Calculated properties

[G0W0@ωB97X-D3(BJ)//ωB97X-D3(BJ)] gaseous Si2H5(NiPr2), name: (diisopropylamino)disilane: ionisation energy of occupied level 19, counted from the highest, degenerate levels grouped = 19.0 eV, ionisation energy of occupied level 20, counted from the highest, degenerate levels grouped = 20.0 eV
[optB86b-vdW on r²SCAN geometries] ZrC (Fm-3m), diffusion of interstitial tungsten (remark: not checked against measurements): migration energy for three-dimensional diffusion = 1.02 eV, formation energy of the highest transition state for W migration, referenced to bulk W = 9.88 eV
[PBEsol ΔSCF on HSE06 geometries] layer of (001)-oriented m-HfO2 with an amorphous SiO2 underlayer, Si atom (bonded to 1 F at 1.57 Å and 3 O at 1.61 to 1.67 Å; bonded to the added F; 1.4 Å into the amorphous SiO2 from the interface) at an O vacancy with added 2 F (charge 0; 0.1 Å into the amorphous SiO2 from the interface) in a stack (remark: atoms' shifts narrowly missed their lab check; one small model of the interface; atoms move off their sites; the frozen core made Si's shifts 12% too large in test molecules): Si 2p core-level shift relative to the same atom in the defect-free structure = 0.75 eV, Si 2p chemical shift due to initial-state effects, relative to the same atom in the defect-free system = 0.48 eV, core-hole screening contribution to the Si 2p shift with respect to the same atom in the absence of the defect = 0.27 eV
[r2SCAN] corundum (Al2O3), carbon–hydrogen defect pair (C_O–H_i), spin state with total moment 1 μB for defect charge +2 and 0 μB for defect charge +1, metastable form of the defect at charge +2 (remark: one charge is never the lowest (negative U); such energies were too low in their lab check): vertical emission energy for radiative electron capture at charge state +2 = 4.02 eV, E_opt (vertical), hole photoionization to the valence band from charge +2 = 3.13 eV
[r²SCAN with HSE06 band edges] luzonite Ga3AlAs4 (P-43m), Ni on Al's site, an ordered alloy (remark: less sure for a partly filled d or f shell; a charge may not be stable; this method missed its lab check): transition level ε(-1/-2) measured from the VBM = 1.39 eV, transition level ε(-1/-2) measured down from the CBM = 0.29 eV
[LAK on r²SCAN geometries] amorphous indium gallium zinc oxide with an atomic ratio of In:Ga:Zn = 2:3:1, O atom (bonded to 2 Ga; 3.45 Å from the defect) at an O vacancy with one H 3.9 Å away (charge -1; as H on metal; the missing O was bonded to 1 In, 2 Ga and 1 Zn; the metals nearest to the vacant site are Zn at 1.5 Å, Ga at 1.8 Å, Ga at 2.1 Å, Zn at 2.6 Å and In at 3.6 Å) (remark: such values missed their lab check; a learned potential made the glass; metals trap two of the electrons, and in HSE06 such forms are almost never as stable as charge +1): ¹⁷O C_Q = -4.76 MHz
[r2SCAN] MgO (Fm-3m), boron–scandium defect pair (B_Mg–Sc_Mg), lowest formation energy configuration for each q (remark: not checked against measurements): charge-state +2 relaxation volume, Fermi level pinned to the valence band edge = 8.2 Å^3, relaxation volume (charge state +2, electron reservoir at the CBM) = 27.8 Å^3, minimum dE_f/dε over defect orientations for biaxial tensile strain in the (001) plane, q = +2, EF at the VBM = -123 meV/%, max. slope of formation energy vs. (001) biaxial tensile strain across orientational variants of the defect, q = +2, EF = VBM = -109 meV/%, rate of change of the formation energy with uniaxial-stress tensile strain along [110], q = +2, Fermi energy at the valence band edge, lowest value over orientations = -81 meV/%, strain coefficient of the formation energy (tension positive) for uniaxial loading along [110] with free lateral relaxation, most positive over orientations, charge +2, Fermi level at EV = -34 meV/%
[r²SCAN+rVV10] glassy Si4O5N2, reaction Si-N + HBr → Si-Br + H-N of one molecule with one Si-N bond, in the transition-state structure for one 1.62 Å bond of the attacked SiN4 unit, selected for a low-energy TS, the leaving N bridging 2 Si at an angle of 142° (remark: a learned potential made the glass; the highest of 2 saddles; the attacked bond doesn't fully break): net atomic charge on the attacked Si (Bader) = 3.09 e, AIM charge on the departing nitrogen atom = -2.22 e, Bader charge on the Br atom of the molecule = -0.18 e, q_Bader(transferred H) = 0.19 e
[PBEsol] OH-terminated α-cristobalite SiO2(101) with 4.9 single Si-OH groups per nm², band of the O-H stretch of OH bonded to Hf (one mode per cell) at the reacting site after the step O-HfI3* + H2O → O-HfI2(OH)* + HI (earlier: HfI4 binds at O-H and loses I as HI), A_cell = 1.6 nm² (remark: such values missed their lab check in r2SCAN+rVV10; the product may have lower forms): ν̃_harm = 3701 cm⁻¹
[ωB97M-V/SMD//B3LYP-D4 with 12 explicit outer waters and a learned potential's vibrations] aqueous conversion of [Mo(C6H4O2)(OH)2(H2O)2] (octahedral, triplet, ligand bound by 2 phenolic O) to [MoO(C6H4O2)(H2O)3] (octahedral, singlet, ligand bound by 2 phenolic O), balanced by liquid water; ligand, in any protonation state: catecholate (remark: not checked against measurements; unsure by about 10 kJ/mol): change in standard Gibbs free energy at 25 °C = 8.0 kJ mol⁻¹
[harmonic transition-state theory on r²SCAN+rVV10//rev-vdW-DF2] MoOF4(ads) → MoOF3(ads) + F(ads) on Mo(110) at a F precoverage of 10.7 nm⁻², lateral cell area: 1.12 nm² (remark: the same calculation in rev-vdW-DF2 missed its lab check on clean surfaces' barriers; the layer has a lower arrangement that the search missed; the layer rearranges into a higher form than its reference, and a lower one may exist; may be too fast, as any rise to the separated fragments isn't counted): decadic logarithm of the reactive sticking coefficient at 300 °C in the absence of blocking by the layer = 0.0
[ωB97X-D3(BJ)] the gas-phase oxidative addition Ir(acac) + CH4 → IrH(acac)(CH3), acac: acetylacetonate: singlet TS entropy with respect to the isolated reactants (step 2 of 2, 298 K, 1 bar) = -127.1 J/(mol K), zero-point part of the activation enthalpy with respect to the separated reactants in step 2 of the 2-step singlet mechanism = -1.4 kJ mol⁻¹
[LAK ΔSCF on r²SCAN geometries] non-crystalline In2O3, In atom (neighbours O at 2.10, 2.10, 2.31, 2.32 and 2.48 Å; H at 1.85 Å; nearest metal In at 3.25 Å; 1.85 Å from the defect) at an O vacancy holding one H (charge +1; as H on metal; the missing O was bonded to 4 In; nearest metals In at 2.3 Å, In at 2.4 Å, In at 2.5 Å, In at 2.5 Å and In at 3.0 Å) (remark: not checked against measurements; a learned potential made the glass; without the cell's charged background, about 0.2 eV higher per unit of positive charge): ΔBE(In 3d) relative to the In mean in the defect-free film = 0.08 eV
[r²SCAN+rVV10] polar orthorhombic ZrO2 (space group 29) with cation-site Nd at 6.25% and compensating O vacancies on 1.56% of the O sublattice, uniform cation-plane-crossing switching path through Pbcm (oxygen crosses), (001) film, ε_biax = -2%, one quasirandom Zr30Nd2O63 cell (remark: 4f levels left out): transition-state cell volume normalised by the number of cation sites = 33.25 Å^3, computed electronic band gap (at the transition state) = 3.73 eV
[rev-vdW-DF2] Si3H8* → SiH3SiHSiH3* + H* on Si-terminated C54-TiSi2(111) with 5.9 I/nm² preadsorbed, lateral cell area: 1.36 nm² (remark: this method missed its lab check on clean surfaces' barriers; it may split as it lands; the layer has a lower arrangement that the search missed): intrinsic activation energy of the surface step, from the adsorbed reactant = 1.16 eV
[r²SCAN ΔSCF on r²SCAN+rVV10 geometries] GaN(10-10), with one NH2 on each top Ga and one H on each top N, O atom (bonded to N of the surface) of reacted O3 (split into H2NO (with NH2 from the slab, with no bond to the surface) and O2 (on Ga)), coverage 1.01 per nm² (remark: not checked against measurements; other products may be lower; less sure, as electrons probably drifted into a level that the hole pulls down): O 1s BE shift (reference: O attached to O in O3 vapor) = -4.73 eV, final-state contribution to the O 1s core-level shift relative to O bonded to O in gas-phase O3 = -2.93 eV
[LAK on r²SCAN geometries] Si-doped MgZnO2 (Pmc2₁), 12.5% Si_Mg, 2.6×10²¹ cm⁻³, long-range-ordered alloy, regularly spaced neutral dopants, constrained to the pristine r2SCAN cell, no SO coupling (remark: not checked against measurements): electron Fermi energy (EF − Ec) with the donors replaced by host atoms and their electrons compensated by jellium = 2.200 eV
[r²SCAN with semicore states] amorphous indium gallium zinc oxide with an atomic ratio of In:Ga:Zn = 2:1:1, O atom (bonded to 2 In, 1 Ga and 1 Zn at 1.97 to 2.23 Å), quenched, defect-free, sample ID 8 (remark: such values missed their lab check; a learned potential made the glass): ¹⁷O C_Q = 1.65 MHz
[optB86b-vdW on r²SCAN geometries] Ni2Si (Pnma), nickel-site yttrium, most favorable crystallographically distinct site, rich conditions limited only by the pure elements or spontaneous vacancies, no other intermetallics or compounds included (remark: not checked against measurements): dissolution energy of Y from bulk Y (Ni-rich) = 1.75 eV, dissolution energy of Y from bulk Y (Si-rich) = 0.95 eV
[r²SCAN+rVV10] layered hexagonal phase of GaN with a gadolinium cation fraction of 33.3%, constrained to stay flat, lattice-matched in plane to wurtzite (0001), biaxially strained by -2%, one SQS supercell (Ga32Gd16N48) (remark: not checked against measurements): energy relative to the wz film = 407.5 meV per formula unit
[DD-r²SCAN] C (Fd-3m), nitrogen–tin defect pair (N_C–Sn_C), lowest formation energy configuration for each q: charge-state +1 relaxation volume, Fermi level pinned to the valence band edge = 16.1 Å^3, relaxation volume (charge state +1, electron reservoir at the CBM) = 17.0 Å^3, sensitivity of the defect formation energy to biaxial tensile strain in the (001) plane, charge state +1, electron chemical potential at the VBM = -845 meV/%, rate of change of the formation energy with uniaxial-stress tensile strain along [110], q = +1, Fermi energy at the valence band edge, lowest value over orientations = -433 meV/%, strain coefficient of the formation energy (tension positive) for uniaxial loading along [110] with free lateral relaxation, most positive over orientations, charge +1, Fermi level at EV = -403 meV/%
[BEEF-vdW on rescaled rev-vdW-DF2 geometries] Sc_Rh in the outermost atomic layer of Rh(110) (remark: the same calculation in rev-vdW-DF2 missed its lab check on pure metals): formation energy of substitutional Sc on the Rh site (referenced to the elemental solids) = -2.83 eV
[r2SCAN] 4H-SiC, carbon-site chlorine, 4H structure, net charge +2, Cs-symmetric geometry: average distance between the defect Cl atom and 3 neighboring Si atoms = 2.263 Å, net μ_spin = 1 μB
[RPBE on rescaled rev-vdW-DF2 geometries] Rh_Al defect in the topmost plane of the Al-terminated (110) surface of Al3Ta (remark: the same calculation in rev-vdW-DF2 missed its lab check on pure metals): formation energy of substitutional Rh on the Al site (referenced to the elemental solids) = -0.15 eV, E_seg (vs. equivalent site 5.3 Å deep, negative when this site is preferred) = 0.10 eV
[r2SCAN] amorphous Ga-Zn oxide (Ga:Zn = 1:5), O atom (bonded to 1 Ga and 3 Zn; 3.46 Å from the defect) at interstitial H (charge +1; as a hydroxyl; nearest metals Zn at 2.4 Å, Ga at 2.5 Å, Zn at 2.6 Å, Zn at 2.6 Å and Zn at 2.8 Å) (remark: such values missed their lab check; a learned potential made the glass; includes a lasting rearrangement of the glass): ¹⁷O C_Q = 2.80 MHz, electric field gradient asymmetry parameter = 0.71
[PBEsol on HSE06 geometries] wurtzite AlN (P63mc), B on Al's site next to Y on Al's site, charge -1, spin 1/2, about Cs symmetry, nucleus: Y with 5 N at 2.16 to 2.62 Å, part of the defect, 3.17 Å from the atom with the most spin (remark: the isotropic part lacks core polarization): ⁸⁹Y Fermi contact coupling a_iso = -20.2 MHz, anisotropic ⁸⁹Y hyperfine parameter b (A∥ = a + 2b) = -0.70 MHz
[HSE06] monoclinic HfO2 (P21/c), Si on Hf's site next to Zr on Hf's site, charge +1, spin 1/2, about C1 symmetry, nucleus: Zr with 7 O at 2.01 to 2.52 Å, part of the defect, 4.1 Å from the atom with the most spin (remark: the isotropic part is numerically unsure by about 3 MHz; the isotropic part lacks core polarization): ⁹¹Zr isotropic hyperfine coupling constant = 0.21 MHz
[r2SCAN] B replacing Si near the interface between nitrided SiO2 and the 4H-SiC(11-20) substrate, Δz = 1.9 Å into 4H-SiC from interface 1 (remark: one site in one model; the same calculation in HSE06 missed its lab check): thermodynamic transition level ε(0/-1) relative to the 4H-SiC valence band maximum = 0.40 eV
[r²SCAN+rVV10] a shorted capacitor of wurtzite AlN (0001) between RuAl(110) electrodes, 8 cation planes thick, CsCl-type RuAl strained to fit the film, abrupt single-domain model, polarized from bottom to top, with one N vacancy in the outermost layer at the top interface, one per 83 Å², neutral cell (remark: not checked against measurements; the electrode is strained by up to 6.2%; an electrode reconstructed): shortest vacancy–Ru distance after geometry optimization = 2.41 Å, shortest vacancy–Al distance after geometry optimization = 1.98 Å
[r²SCAN+rVV10] Si(110), with one H on each top Si atom, etch step (*Si)(*SiH)2Si(NH2) + HCl(g) → (*Si)(*SiH)SiCl(NH2) + *SiH2 (HCl breaking the Si-Si chain bond), 1.25 nm² cell (remark: its k-points omit Γ, so the gap may be too wide): vacuum-referenced highest occupied eigenvalue of the slab prior to the step = -5.25 eV, lowest unoccupied level of the slab relative to the vacuum level before reaction = -3.18 eV
[r²SCAN+rVV10] otherwise clean AlSb(110), reaction CH3* → CH3(g) (desorption of a radical) at a surface Al atom, a neighbouring Sb bears nothing, 1.61 nm² cell: Al-C bond length before breaking = 1.96 Å
[r²SCAN ΔSCF on HSE06 geometries] GaN(0001)–Al2O3 interface structure, Ga atom (bonded to 3 N at 1.86 to 1.87 Å; 3.2 Å from the defect's centre; 1.4 Å into the GaN from the interface at the Ga face (0001) of GaN) at an O vacancy with added 2 H (charge +4; 1.7 Å into the amorphous Al2O3 from the interface at the Ga face (0001) of GaN) in a stack (remark: atoms' shifts narrowly missed their lab check; one small model of the interface; the glass has partly ordered; includes a wider rearrangement of the stack; the passivant doesn't stay bonded at the defect): Ga 2p core-level shift relative to the same atom in the defect-free structure = 1.97 eV